Calculated properties

Ca-substituted wurtzite ZnS (4.17% cation-site substitution), σ = 0, single SQS configuration, Zn46Ca2S48
functional: HSE06 on r2SCAN+rVV10 geometries
remark: this method missed its lab check
calculated band gap (counting any defect levels): 3.49 eV

t-ZrO2:Tm (P42/nmc) with 12.5% Tm on the cation sublattice and 3.12% charge-compensating V_O on the O sublattice, σ = 0, single SQS configuration, Zr28Tm4O62
functional: HSE06 on r2SCAN+rVV10 geometries
remark: not checked against measurements; 4f levels left out
calculated band gap (counting any defect levels): 5.57 eV

ZrO2 with the antipolar Pbca structure, in-plane lattice fixed to the polar phase's (011) plane at +2% biaxial strain, most stable orientation of this phase
functional: HSE06 on r2SCAN+rVV10 geometries
remark: not checked against measurements
calculated band gap: 5.37 eV

AbA BcB-stacked Janus bilayer MoSSe (S-Mo-Se/Se-Mo-S), in-plane lattice strained -2% along both axes, site letters run upward, cations lowercase and anions uppercase
functional: r2SCAN+rVV10
remark: not checked against measurements
calculated band gap: 1.57 eV

wurtzite GaN with Cr on 4.17% of the cation sites, stress-free, one quasi-random Ga46Cr2N48 cell, uniform polarization reversal through the layered hexagonal structure
functional: HSE06 on r2SCAN+rVV10 geometries
calculated band gap (at the transition state): 2.48 eV

lanthanum- and chlorine-doped Hf0.5Zr0.5O2 in the nonpolar Pbcn o-phase (6.25% of cation sites and 3.12% of anion sites, respectively), σ = 0, single SQS configuration, Hf15Zr15La2O62Cl2
functional: GGA-PBEsol
remark: not checked against measurements
calculated band gap (counting any defect levels): 4.09 eV

polar Pca2₁ phase of HfO2 with 6.25 cat.% Si and 6.25 cat.% Ti, σ = 0, single SQS configuration, Hf28Si2Ti2O64
functional: HSE06 on r2SCAN+rVV10 geometries
remark: not checked against measurements; the polar phase is strongly distorted
calculated band gap (counting any defect levels): 4.74 eV

polar Pca2₁ phase of Hf0.5Zr0.5O2 with 6.25 cat.% Ba and 6.25 cat.% W, fully relaxed, one Hf14Zr14Ba2W2O64 SQS, uniform switching through the tetragonal P4_2/nmc structure
functional: HSE06 on r2SCAN+rVV10 geometries
remark: the tetragonal structure is distorted
calculated band gap (at the transition state): 4.09 eV

h-BN-like ZnO with 4.17% Sn and 4.17% compensating vacancies on the cation sublattice, constrained to be planar, σ = 0, single SQS configuration, Zn44Sn2O48
functional: HSE06 on r2SCAN+rVV10 geometries
remark: this method missed its lab check
calculated band gap (counting any defect levels): 2.54 eV

monoclinic (P21/c) ZrO2 with Al on 3.12% of cation sites and Cl on 1.56% of anion sites, σ = 0, single SQS configuration, Zr31AlO63Cl
functional: LDA
remark: not checked against measurements
calculated band gap (counting any defect levels): 3.56 eV

Sr5Ti4O13 (Ruddlesden–Popper) with 2 Al-for-Ti substitution(s) and 1 O vacancy per 2 f.u., energetically preferred among sampled configurations, mechanically free, C2 structure
functional: DD-PBE0 on r2SCAN+rVV10 geometries
remark: not checked against measurements
calculated band gap: 3.14 eV

AbC AcB structure of the antiparallel (AP) bilayer with MgBr2 above HfSe2, stacking listed bottom to top, anions in uppercase, layers strained to a common in-plane lattice constant
functional: LDA
remark: not checked against measurements
calculated band gap: 0.40 eV

Pca2₁ HfO2 with 6.25% Gd on cation sites, compensated by vacancies on 1.56% of O sites, (001) epitaxial film, biaxial strain of -1%, alloy modelled by one Hf30Gd2O63 SQS, spatially uniform switching via a tetragonal structure
functional: HSE06 on r2SCAN+rVV10 geometries
remark: the tetragonal structure is distorted; 4f levels left out
calculated band gap (at the transition state): 5.29 eV

antipolar orthorhombic (Pbca) Hf0.5Zr0.5O2, clamped to the polar phase's (011) plane at +1% biaxial strain, in its own lowest orientation, one quasi-random Hf16Zr16O64 cell
functional: r2SCAN+rVV10
remark: not checked against measurements
calculated band gap: 4.47 eV

antipolar orthorhombic Hf0.5Zr0.5O2 (Pbca) with 3.12% of the cations replaced by La and 1.56% of the anions by H, σ = 0, single SQS configuration, Zr16Hf15LaO63H
functional: HSE06 on r2SCAN+rVV10 geometries
remark: not checked against measurements
calculated band gap (counting any defect levels): 5.50 eV

Pca2₁ Hf0.25Zr0.75O2 with 6.25% Y on cation sites, compensated by vacancies on 1.56% of O sites, σ = 0, single SQS configuration, Zr23Hf7Y2O63
functional: GGA-PBEsol
remark: not checked against measurements
calculated band gap (counting any defect levels): 3.40 eV